Crystal  System  Functional  Remark  Result
hydrogenated amorphous SiCN with 39 atomic percent hydrogen (simulated as Si36N22C28H54)  reaction Si-H + NH3 → Si-NH2 + H2 of one molecule with one Si-H bond, at one 1.47 Å bond picked as typical, with the attacked Si bonded to 1 H and 3 N, and the leaving H to 1 Si, in the product  r²SCAN+rVV10  the glass is a bond-switching model  q_Bader(attacked Si) 3.09 e; Bader charge on the N atom of the molecule -1.62 e
amorphous SiBCN with 8% H (modelled as Si28B24N54C8H10)  reaction Si-C + H2O → Si-OH + H-C of one molecule with one Si-C bond, at one 1.93 Å bond picked for a low transition state, with the attacked Si bonded to 3 N and 1 C, and the leaving C to 2 B and 2 Si at angles of 95°, 112° and 129° to the bond, before the molecule comes  r²SCAN+rVV10  the glass is a bond-switching model  q_Bader(attacked Si) 2.89 e; leaving C Bader charge -2.44 e
SiO2 glass of ordinary density modelled by the bond-switching method  reaction Si-O + NH3 → Si-NH2 + H-O of one molecule with one Si-O bond, before gas exposure, at one 1.63 Å bond chosen for a low TS, where the attacked Si is 4-fold coordinated by O and the leaving O is 2-fold coordinated by Si with a bond angle of 131°  r²SCAN+rVV10  the glass is a bond-switching model  q_Bader(attacked Si) 3.26 e; leaving O Bader charge -1.63 e
hydrogenated amorphous silicon carbonitride (SiCN:H) with 21% H (modelled as Si46N32C26H28)  reaction Si-H + HF → Si-F + H2 of one molecule with one Si-H bond, at one 1.48 Å bond picked for a low product, with the attacked Si bonded to 1 H and 3 N, and the leaving H to 1 Si, at the transition state  r²SCAN+rVV10  the glass is a bond-switching model  q_Bader(attacked Si) 3.05 e; leaving H Bader charge -0.51 e; Bader charge on the F atom of the molecule -0.77 e; QTAIM charge of the transferred H atom 0.46 e
a-SiC:H (42 at.% H, Si40C44H60)  reaction Si-H + NH3 → Si-NH2 + H2 of one molecule with one Si-H bond, at one 1.49 Å bond picked for a low transition state, with the attacked Si bonded to 1 H and 3 C, and the leaving H to 1 Si, in the product  r²SCAN+rVV10  the glass is a bond-switching model  q_Bader(attacked Si) 2.88 e; Bader charge on the N atom of the molecule -1.64 e
a-SiOCN containing 11 at.% H (Si40O40N18C10H14 cell)  reaction Si-O + H2 → Si-H + H-O of one molecule with one Si-O bond, product structure, for one Si–O bond (1.67 Å, Si–O–Si angle 158°) chosen for a low-lying TS, with 3 O and 1 C around the attacked Si and 2 Si around the leaving O  r²SCAN+rVV10  the glass is a bond-switching model  q_Bader(attacked Si) 3.02 e; leaving O Bader charge -1.45 e; Bader charge on the attacking H atom of the molecule -0.68 e; QTAIM charge of the transferred H atom 0.63 e
porous organosilicate glass (SiCOH) with two methyl groups to three Si (modelled as Si27C18O45H54)  reaction Si-O + HCl → Si-Cl + H-O of one molecule with one Si-O bond, at one 1.63 Å bond picked for a low transition state, with the attacked Si bonded to 3 O and 1 C, and the leaving O to 2 Si at an angle of 144° to the bond, with the molecule beside it, before it reacts  r²SCAN+rVV10  the glass is a bond-switching model  q_Bader(attacked Si) 3.16 e; leaving O Bader charge -1.65 e; Bader charge on the Cl atom of the molecule -0.40 e; QTAIM charge of the transferred H atom 0.38 e
hydrogenated amorphous silicon nitride (SiN:H) with 20% H (modelled as Si44N62H26)  reaction Si-H + H2 → Si-H + H2 of one molecule with one Si-H bond, at one 1.45 Å bond picked as typical, with the attacked Si bonded to 1 H and 3 N, and the leaving H to 1 Si, before the molecule comes  r²SCAN+rVV10  the glass is a bond-switching model  q_Bader(attacked Si) 2.98 e; leaving H Bader charge -0.67 e
amorphous carbon-doped silicon oxide (SiCOH) with a methyl/Si molar ratio of unity (represented by Si22C22O33H66)  reaction Si-CH3 + H2 → Si-H + CH4 of one molecule with one Si-CH3 bond, at the saddle point for one representative bond, initial d(Si–C) = 1.84 Å, attacked Si bound to 3 O + 1 C, leaving C to 3 H + 1 Si, initial angles to the bond at C = 110°, 111°, 113°  r²SCAN+rVV10  the glass is a bond-switching model; other bonds change too  q_Bader(attacked Si) 3.19 e; leaving C Bader charge -0.51 e; Bader charge on the attacking H atom of the molecule -0.52 e; QTAIM charge of the transferred H atom 0.10 e
a-SiO2 with OH:Si = 1:6 (Si36O75H6 cell)  reaction Si-OH + HF → Si-F + H2O of one molecule with one Si-OH bond, at one 1.62 Å bond picked for a low transition state, with the attacked Si bonded to 4 O, and the leaving O to 1 H and 1 Si at an angle of 118° to the bond, before the molecule comes  r²SCAN+rVV10  the glass is a bond-switching model  q_Bader(attacked Si) 3.25 e; leaving O Bader charge -1.46 e
Si2N2O glass  reaction Si-N + NH3 → Si-NH2 + H-N of one molecule with one Si-N bond, at one 1.76 Å bond picked for a low transition state, with the attacked Si bonded to 2 O and 2 N, and the leaving N to 3 Si at angles of 116° and 130° to the bond, in the product  r²SCAN+rVV10  a learned potential made the glass  q_Bader(attacked Si) 3.20 e; leaving N Bader charge -2.08 e; Bader charge on the N atom of the molecule -1.66 e; QTAIM charge of the transferred H atom 0.50 e
hydrogenated silicon-rich silicon nitride (SRN, a-SiN:H, H atomic fraction 13%) represented by Si52N56H16  reaction Si-N + HF → Si-F + H-N of one molecule with one Si-N bond, at one 1.75 Å bond picked as typical, with the attacked Si bonded to 1 H and 3 N, and the leaving N to 3 Si at angles of 108° and 125° to the bond, at the transition state  r²SCAN+rVV10  the glass is a bond-switching model; the attacked bond doesn't fully break  q_Bader(attacked Si) 3.02 e; leaving N Bader charge -2.17 e; Bader charge on the F atom of the molecule -0.82 e; QTAIM charge of the transferred H atom 0.57 e
Zn2SiO4 glass  reaction Si-O + H2O → Si-OH + H-O of one molecule with one Si-O bond, at one 1.62 Å bond picked for a low transition state, with the attacked Si bonded to 4 O, and the leaving O to 1 Si and 2 Zn at angles of 95° and 142° to the bond, in the product  r²SCAN+rVV10  a learned potential made the glass; other bonds change too; the attacked bond doesn't fully break  q_Bader(attacked Si) 3.22 e; leaving O Bader charge -1.42 e; Bader charge on the O atom of the molecule -1.42 e; QTAIM charge of the transferred H atom 0.64 e
H-free a-SiO_xC_y with 9 at.% C (cell composition Si42C10O64)  reaction Si-C + H2 → Si-H + H-C of one molecule with one Si-C bond, at one 2.05 Å bond picked for a low transition state, with the attacked Si bonded to 2 O and 2 C, and the leaving C to 4 Si at angles of 100°, 101° and 113° to the bond, before the molecule comes  r²SCAN+rVV10  the glass is a bond-switching model  q_Bader(attacked Si) 2.95 e; leaving C Bader charge -2.66 e
organosilicate glass (SiCOH) with one methyl group to three Si (modelled as Si30C10O55H30)  reaction Si-O + NH3 → Si-NH2 + H-O of one molecule with one Si-O bond, at one 1.6 Å bond picked as typical, with the attacked Si bonded to 4 O, and the leaving O to 2 Si at an angle of 153° to the bond, before the molecule comes  r²SCAN+rVV10  the glass is a bond-switching model  q_Bader(attacked Si) 3.27 e; leaving O Bader charge -1.65 e
fluorosilicate glass (SiOF) with 7% F (modelled as Si36F8O68)  reaction Si-O + NH3 → Si-NH2 + H-O of one molecule with one Si-O bond, at one 1.61 Å bond picked for a low transition state, with the attacked Si bonded to 1 F and 3 O, and the leaving O to 2 Si at an angle of 135° to the bond, before the molecule comes  r²SCAN+rVV10  the glass is a bond-switching model  q_Bader(attacked Si) 3.27 e; leaving O Bader charge -1.63 e
amorphous organosilica (SiCOH) with a quarter of its siloxane linkages replaced by Si-CH2-Si (represented by Si32C16O48H32)  reaction Si-C + H2 → Si-H + H-C of one molecule with one Si-C bond, at the saddle point for one representative bond, initial d(Si–C) = 1.88 Å, attacked Si bound to 2 O + 2 C, leaving C to 2 H + 2 Si, initial angles to the bond at C = 107°, 108°, 118°  r²SCAN+rVV10  the glass is a bond-switching model; other bonds change too  q_Bader(attacked Si) 3.04 e; leaving C Bader charge -1.13 e; Bader charge on the attacking H atom of the molecule -0.50 e; QTAIM charge of the transferred H atom 0.06 e
Si32P4O74 supercell representing PSG with Si/P = 8  reaction Si-O + HBr → Si-Br + H-O of one molecule with one Si-O bond, product state for one 1.63 Å Si–O bond chosen for a low-energy transition state, attacked Si bonded to 4 O, leaving O bonded to 2 Si with a bond angle of 126°  r²SCAN+rVV10  the glass is a bond-switching model; the attacked bond doesn't fully break  q_Bader(attacked Si) 3.16 e; leaving O Bader charge -1.51 e; Bader charge on the Br atom of the molecule -0.68 e; QTAIM charge of the transferred H atom 0.68 e